DFT results

crystal & space group & system & theory & remark & computed bandgap energy [eV] \\
\hline
zinc lutetium aluminum selenide (ZnLuAlSe$_{4}$) & I$\bar{4}$, #82 & at 2 gigapascals & DFT-PBEsol & - & 1.80 \\
Ba2MgAgAl4 & C2/m & -1.6% uniaxial strain along [010] & DFT-PBEsol & - & 0.00 \\
VMoS4 & C2/m & - & HSE06+D3(BJ) & - & 0.00 \\
AuIn$_{2}$SnBi intermetallic & P3m1, #156 & -1.5% biaxial strain parallel to (0001) & hybrid DFT (HSE06) & - & 0.00 \\
Zn3InAlS6 & R3 & on the lattice of Zn3InAlSe6 & hybrid DFT (HSE06) & - & 2.65 \\
V$_{2}$Ni$_{7}$ intermetallic & C2/m, #12 & keeping the Ta$_{2}$Ni$_{7}$ lattice & DFT (r2SCAN) & - & 0.00 \\
ordered InSn$_{0.5}$Ge$_{0.5}$S$_{2}$ & P2/m, #10 & - & SOGGA & - & 0.00 \\
H4NI & P4/nmm & - & HSE06+D3(BJ) & - & 4.85 \\
FeCo$_{2}$Ru$_{5}$ intermetallic & Cmmm, #65 & - & DFT-PBEsol & not the ground state & 0.00 \\
magnesium lead zinc selenide (MgPbZnSe$_{3}$) & P3m1, #156 & - & hybrid DFT (HSE06) & - & 0.74 \\
Rb$_{2}$CaBr$_{2}$I$_{2}$ & I4/mmm, #139 & - & rSCAN & - & 4.47 \\
C$_{7}$H$_{3}$F$_{2}$N & P2$_{1}$/m, #11 & - & GW (G0W0 from PBEsol) & - & 6.07 \\
ordered ZnTe$_{0.375}$Se$_{0.625}$ & Cm, #8 & - & hybrid DFT (HSE06) & - & 1.83 \\
TlAlPo2 & I4/mcm & +3% biaxial strain in the (001) plane & HSEsol & - & 0.51 \\
C$_{14}$H$_{24}$N$_{2}$NiO$_{15}$P$_{4}$ & C2/c, #15 & at 0.5 gigapascals & rVV10 & - & 2.16 \\
Cu$_{2}$MnSbS$_{4}$ & Fmm2, #42 & all spins aligned parallel & hybrid DFT (HSE06) & - & 0.00 \\